Q: What does LAK on r2SCAN geometries give for an O atom (bonded to 2 In and 1 Zn; 2.64 Å from the defect) at interstitial H (charge +1; as a hydroxyl; nearest metals Ga at 2.5 Å, Zn at 2.7 Å, Zn at 2.7 Å, In at 2.8 Å and Zn at 2.8 Å) in amorphous InGaZnO4 (cooled at 3 K/ps) (remark: such values missed their lab check; a learned potential made the glass)?
A: The ¹⁷O quadrupolar coupling constant C_Q is 4.27 MHz.